First-principles data

Within MACE-MPA-0 (machine-learned potential), the gallium indium nitride GaInN2 [P3m1] is found to have a volume of 14 Å³/atom. Within PET-OMat-S (machine-learned potential), the hafnium zirconium titanium nitride HfZrTiN3 [P3m1] ((0001) biaxial strain, ε = -1.5%) is found to have a volume of 11 Å³/atom. Within hybrid DFT (HSE06), the iron manganese aluminum oxide Fe2MnAlO6 [P4/mmm] (at 8 gigapascals) is found to have a magnetic moment of 1.2 μB/atom. ScNbC2 [R-3m] was studied in DFT (PBE) (remark: doubtful: it includes the strain energy of another functional's geometry), where its formation energy equals -0.7 eV/atom. GdAuAl3 [I4mm] was studied in DFT (PBEsol) (remark: doubtful), where its density of states within about 0.2 eV of the Fermi level equals 0.285 states/eV per atom and its spin polarisation near the Fermi level equals -19.25 %. Within HSE06@PBE, GeSi2O6 [C2] (+3% (001) biaxial strain, out-of-plane dimension fixed) is found to have a calculated smallest direct gap of 6.778 eV. Within PBEsol+U, TiHfSrPbO6 [F-43m] (remark: doubtful) is found to have a hole mass (harmonic mean over directions) of 1.401 m_e. Within DFT (r2SCAN), the Co-Ni-Cu compound CoNi2Cu [P-6m2] is found to have a density of states within about 0.2 eV of the Fermi level of 0.972 states/eV per atom, a mean Fermi velocity of 3.540 10⁵ m/s, a spin polarisation near the Fermi level of -70.58 % and a largest spin moment on one atom of 1.987 μB.